First-principles data

Formula; Symmetry; System; Theory; Result
W2Re2Se7Te; Pm; +3% uniaxial strain along [100], other dimensions held; PBE+D3(BJ); "mean distance to the closest neighbouring atom 2.541 Å; shortest Se–X distance (X in the first shell) 2.480 Å; maximum distance from Se to its first-shell neighbors 2.620 Å"
tetragonal IrCuAl₄; P4/mmm; -; SevenNet-l3i5 (machine-learned potential); softest optical mode frequency at q = 0 (negative if unstable) -41.27 cm^-1